According to harmonic transition-state theory on optB88-vdW//rev-vdW-DF2, transfer of one I atom from adsorbed cyclo[CH(SiI$_{2}$)CHCHCHCH] to the surface, giving cyclo[CH(SiI)CHCHCHCH]*, on the silicon-terminated (110) facet of Mo$_{5}$Si$_{3}$ (remark: the same calculation in rev-vdW-DF2 missed its lab check on barriers; a bond is so stretched that an adsorbate may be little more than its pieces; only an estimate, as no saddle converged) has a log10 of the backward rate constant in s⁻¹ (300 °C, per site at unit coverages) of 6.0.

According to r2SCAN, Pd on Y's site in YAG (Y3Al5O12) (Ia-3d) (remark: the spin is unsure) has a unpaired electrons (charge +2) of 1, a unpaired electrons (charge 0) of 1, a unpaired electrons (charge -2) of 1, a unpaired electrons (charge -3) of 0.0, a local moment on the Pd atom (charge +2, in its PAW sphere) of 0.07 μB and a local moment on the Pd atom (charge 0, in its PAW sphere) of 0.63 μB.

At the HSE06 level, a S–vacancy defect pair ($\mathrm{S_{Ge}}$–$\mathrm{V_{Ge}}$) in diamond-cubic Ge (Fd$\bar{3}$m, No. 227) (at the measured lattice, charge +1, spin 1/2, about Cs symmetry, nucleus: Ge with 3 Ge at 2.47 to 2.54 Å, 3.52 Å from the atom with the most spin, mean of 2 alike) (remark: probably depends on the cell's size; sensitive to the k-mesh; the isotropic part lacks core polarization) shows a principal ⁷³Ge hyperfine value (smallest in size) of -35.0 MHz, a principal ⁷³Ge hyperfine value (middle in size) of -36.0 MHz and a principal ⁷³Ge hyperfine value (largest in size) of -41.6 MHz.

At the RPBE on r2SCAN geometries level, one impact of a neutral 25 eV Kr atom on MoS$_{2}$ (monolayer) (normal incidence, aim line 1.44 Å off one topmost S and 1.89 Å off a second topmost S, 0 K, frame of greatest force on the projectile) (remark: not checked against measurements; one trajectory, not a mean) shows a potential energy (relative to the slab at rest and the projectile far away) of 10.29 eV.

At the r2SCAN level, a Na–Na defect pair ($\mathrm{Na_{Zn}}$–$\mathrm{Na_{Zn}}$) in zinc-blende ZnS (most stable configuration of each charge state) (remark: not checked against measurements) shows a lowest principal value of the elastic dipole (positive if it expands the crystal) (charge 0) of 3.4 eV, a middle principal value of the elastic dipole (positive if it expands the crystal) (charge 0) of 13.3 eV and a highest principal value of the elastic dipole (positive if it expands the crystal) (charge 0) of 14.8 eV.

According to rev-vdW-DF2, an ordered monolayer of the thiol C7H8S (R-SH → RS* + ½ H2, R = benzyl) on clean Ag(111) (3.97 molecules per square nanometre, with 2 in the computational cell) (remark: not checked against measurements; without the metal adatoms that real thiolates bind) has a reaction energy per molecule (from the uncoated surface and the gas, negative if favourable) of -1.08 eV and a reaction energy per area (from the uncoated surface and the gas, negative if favourable) of -4.3 eV/nm².

According to rev-vdW-DF2//r2SCAN+rVV10, the reaction Al(NH3)* + NH3(g) → Al(NH3)2* at a top Al atom (originally bonded to 5 F) on amorphous AlF3 (1.39 nm² cell) (remark: not checked against measurements; a state may be metastable; one site of one small amorphous model) has a reaction energy of the ligand's uptake of -0.97 eV.

At the PW6B95-D3(BJ)//ωB97X-D3(BJ) level, the gas-phase proton-transfer reaction WF$_{3}$I$_{3}$ + HI → WF$_{2}$I$_{4}$ + HF (remark: the same calculation in ωB97M-V missed its lab check on transition metals' reaction enthalpies) shows a reaction enthalpy at 298 K of 18.5 kJ/mol.

At the r2SCAN+rVV10 level, the band of the Ge-Si stretch of SiH2 bonded to Ge and Si (mixed with the rock of SiH2 bonded to Ge and Si; rock of SiH3 bonded to Si; 2 modes per cell) at the reacting site after the step Si2H6(g) → Si2H5* + H* (at neighbouring atoms of two dimers in one row (bare Si and bare Ge)) on clean Si(001)-2×1 (2.4 nm² cell) (remark: the product may have lower forms; less sure, as it couples to atoms that were held) shows a share of the named motion in the band of 39 %.

At the r2SCAN on HSE06 geometries level, a C–Si defect pair ($\mathrm{C_{O}}$–$\mathrm{Si_{Hf}}$) in o-HfO$_{2}$ (Pca2$_{1}$, No. 29) (charge -1, spin 1/2, on the O site with 4 Hf at a mean 2.18 Å, about C1 symmetry, nucleus: Hf with 6 O at 2.04 to 2.35 Å and 1 C at 2.33 Å, 2.33 Å from the atom with the most spin) (remark: this charge is never the stable one; the electron may be partly the host's own) shows a net spin on the atom (in its Voronoi cell) of 0.041 electrons.

At the optB86b-vdW on r2SCAN geometries level, Be diffusing by the vacancy mechanism in Nb$_{2}$N (P$\bar{3}$1m, No. 162) (Nb-site species + V_Nb pair, chemical-potential range cut off by elemental precipitation or spontaneous vacancies, stability against other compounds not imposed) (remark: the same calculation in r2SCAN missed its lab check; diffusion in real samples may be far faster) shows an activation energy of diffusion with equilibrium vacancies (Nb-rich) of 5.31 eV and an activation energy of diffusion with equilibrium vacancies (N-rich) of 3.73 eV.

At the harmonic transition-state theory on optB88-vdW//rev-vdW-DF2 level, the elementary step AlHCl* + * → AlCl* + H* on Ni$_{2}$Al$_{3}$(10$\bar{1}$1) with Al termination (remark: the same calculation in rev-vdW-DF2 missed its lab check on barriers) shows a log10 of the forward rate constant in s⁻¹ (200 °C) of 9.7, a log10 of the forward rate constant in s⁻¹ (300 °C) of 10.3, a log10 of the forward rate constant in s⁻¹ (400 °C) of 10.7 and a log10 of the backward rate constant in s⁻¹ (300 °C, per site at unit coverages) of 8.1.